Calculated properties

Formula  Symmetry  System  Theory  Remark  γ_surf [J m-2]
(010)-oriented Ho₅Se₅Si surface  C2/m  -  DFT-r2SCAN  -  0.61
Fe3Al13  R3c  (11-20) surface, no spin  DFT-r2SCAN  -  1.51
(201)-oriented LaOSn surface  P4/nmm  -  r2SCAN+rVV10  -  0.88
(132)-oriented Co₅GeMn₆ surface  Cmmm  -  DFT-r2SCAN  -  2.15
Zr3CN2  P-3m1  (10-12) surface  DFT-r2SCAN  -  1.64
(001)-oriented ordered Mg₀.₅Cd₀.₅SnP₂ surface  I4̄  -  DFT-r2SCAN  -  0.80
(331)-oriented Pd₄Te surface  Fdd2  -  DFT-r2SCAN  -  1.04
rubidium disulfide (Rb₂S₂)  P6̄2m  (112̄0) surface  r2SCAN+rVV10  -  0.30
(110)-oriented Hf₃N₂O₃ surface  Cmcm  -  DFT-r2SCAN  -  1.21
(123̄2)-oriented Mn₃O₆W surface  R3̄  -  DFT-r2SCAN  perhaps lowered by a distortion  0.88
NaSc2S3  P63/mmc  (10-11) surface  DFT-r2SCAN  -  0.77
(011̄1)-oriented Bi₄Te surface  P3̄m1  -  r2SCAN+rVV10  -  0.51
(101̄0)-oriented BFeNb surface  P6̄2m  -  DFT-r2SCAN  -  3.38
(001)-oriented SeTa₂ surface  P4/nmm  -  r2SCAN+rVV10  -  0.28
NbGe2  P6222  (0001) surface  DFT-r2SCAN  -  1.86
(111)-oriented Bi₅Fe₂O₁₂ surface  C2/m  -  DFT-r2SCAN  -  0.42